Calculated properties

Co1 Ir2 Ni3 Pd2 Si4 (Pmm2) / SevenNet-0 (machine-learned potential) / compression modulus 237 GPa
Rb2LaInTe4 (P2/m) / r²SCAN / compression modulus 27 GPa
Ag2 Pd1 Sn4 (C2/m) / r²SCAN / compression modulus 73 GPa
Au2 Bi1 In1 Sn1 (C2/m) / MACE-MPA-0 (machine-learned potential) / compression modulus 51 GPa